Compound	System	Functional	Remark	Bond dissociation energy at 0 K [eV]
gas-phase dissociation Bi(vinyl)2 → Bi(vinyl) + C2H3	-	CCSD(T)//ωB97X-D3(BJ)	not checked against measurements	2.11
the gas-phase dissociation CH2=CHCN → C2H3 + CN	parent molecule: acrylonitrile	CCSD(T)//ωB97X-D3(BJ)	not checked against measurements	5.61
gas-phase dissociation Hf(NEtMe) → Hf + NEtMe	-	r2SCAN-D4//ωB97X-D3(BJ)	not checked against measurements; an atom's spin-orbit lowering may be too small	3.81
gas-phase dissociation SnMe3(OAc) → SnMe3 + OAc	-	ωB97M-V//ωB97X-D3(BJ)	not checked against measurements	4.22
unimolecular gas-phase decomposition of TiCl$_2$(NH$_3$) to TiCl$_2$ + NH$_3$	-	r2SCAN-D4//ωB97X-D3(BJ)	not checked against measurements	1.26
unimolecular gas-phase decomposition of Mo(OH)$_3$ to Mo(OH)$_2$ + OH	-	ωB97M-V//ωB97X-D3(BJ)	not checked against measurements	4.45
the gas-phase dissociation TeH(SMe) → TeH + SMe	-	ωB97M-V//ωB97X-D3(BJ)	not checked against measurements	2.01
gas-phase bond fission of ZrClBr$_2$ yielding ZrClBr + Br	-	B2GP-PLYP-D3(BJ)//ωB97X-D3(BJ)	not checked against measurements	4.65
gas-phase dissociation Te(SiMe3)2 → Te(SiMe3) + SiMe3	-	CCSD(T)//ωB97X-D3(BJ)	not checked against measurements	2.95
gas-phase dissociation InMe(Me-amd) → In(Me-amd) + CH3	Me-amd: N,N'-dimethylacetamidinato	r2SCAN-D4//ωB97X-D3(BJ)	not checked against measurements	0.87
gas-phase dissociation Cu(PMe3) → Cu + PMe3	-	CCSD(T)//ωB97X-D3(BJ)	not checked against measurements	0.95
gas-phase dissociation Ru(acac)(cod) → Ru(acac) + cod	acac: acetylacetonato, cod: 1,5-cyclooctadiene	B2GP-PLYP-D3(BJ)//ωB97X-D3(BJ)	not checked against measurements; a ground state's spin is unsure	4.23